adsorbate-free Rh(111), band of the antisymmetric Rh-C stretch of C bonded to O and three Rh (mixed with the skeletal bend at C bonded to O and three Rh; one mode per cell) at the reacting site after the step Ni(CO)4 → Ni(CO)3* + CO*, 1.0 nm² cell; rev-vdW-DF2 (remark: not checked against measurements; the product may have lower forms); infrared intensity (per cell, field normal to the surface) 0.0 km/mol
F interstitial near the Si4O5N2–Si(001) interface, 0.6 Å into the amorphous Si4O5N2 from interface 2, bonded to 1 Si at charge +1, bonded to 1 Si at charge -1; r2SCAN meta-GGA (remark: one site in one model; includes a wider rearrangement of the stack; its rebonding leaves an atom further out short of a bond; the same calculation in HSE06 missed its lab check); transition level above valence band of Si (+1/0) 0.36 eV
amorphous In-Zn-O with In:Zn = 1:2, O atom (bonded to 4 Zn; 4.00 Å from the defect) at interstitial H (charge -1; as a hydroxyl; nearest metals In at 2.4 Å, Zn at 2.5 Å, Zn at 2.5 Å, In at 2.6 Å and Zn at 3.4 Å); r2SCAN meta-GGA (remark: such values missed their lab check; a learned potential made the glass; it may ionize in a larger cell; metals trap two of the electrons, and in HSE06 such forms are almost never as stable as charge +1); quadrupole coupling C_Q of ¹⁷O 2.58 MHz; field-gradient asymmetry η 0.79
tetragonal strontium titanate [I4/mcm, no. 140], Re on the Ti site, net spin 0 μB at charge +3 and 1 μB at charge +2; r2SCAN meta-GGA (remark: depends on the cell's size; may include a distortion of the host itself; such values missed their lab check); relaxation energy (charge +3, from the geometry of charge +2) 0.81 eV; Huang Rhys factor (charge +3, from the geometry of charge +2) 15; effective phonon energy (charge +3, along the +3/+2 configuration coordinate) 41 meV; relaxation energy (charge +2, from the geometry of charge +3) 0.72 eV; Huang Rhys factor (charge +2, from the geometry of charge +3) 13; effective phonon energy (charge +2, along the +3/+2 configuration coordinate) 41 meV
one adsorbed P atom on an W(211) substrate; RPBE (remark: the same calculation in r2SCAN+rVV10 missed its lab check on barriers); hopping diffusion barrier in the easiest direction 0.584 eV; hopping diffusion barrier in the second easiest direction 0.963 eV
ordered Hf0.5Zr0.5O2 [Pc, no. 7], W on the Hf site next to Si on the Hf site, polar orthorhombic phase, Hf and Zr in alternate (001) planes, charge -1, spin 3/2, about C1 symmetry, nucleus: Zr with 7 O at 2.06 to 2.30 Å, 3.34 Å from the atom with the most spin; DD-PBE0 on HSE06 geometries (remark: not checked against measurements); quadrupole coupling eQVzz/h of ⁹¹Zr 29.3 MHz
β-Si3N4(0001) (NH2: 6.0 nm⁻², NH: 6.0 nm⁻²), band of the C-H stretch of CH bonded to two C and Ru (5 modes per cell) at the reacting site after the step N-H* + RuCp2 → N-Ru(C5H5)* + CpH, 1.5 nm² cell; HSE06-D3(BJ) (remark: not checked against measurements; the product may have lower forms); infrared intensity (per cell, field normal to the surface) 2.9 km/mol
substitutional La on the Zr site in amorphous Ru50Zr50, mean over sites; PBEsol on r2SCAN geometries (remark: not checked against measurements; a learned potential made the glass; only 1 site gave a value); substitution energy (against bulk La and bulk Zr) 1.08 eV